SrSc2O4 (space group No. 227), Hg-for-Sc substitution, substitution level 1/8 | r²SCAN | average distance from the dopant site to its 6 nearest neighbors 2.348 Å | volumetric strain based on volume per atom 2.270 %
Sn5InAu4 (space group C2/m), Ag at the Au position (Ag_Au) (next to 2 In and 4 Sn), 1 of 20 replaced | PBEsol (remark: doubtful: the result may have an error that comes from the set-up or the analysis) | average distance from the dopant site to its 6 nearest neighbors 2.831 Å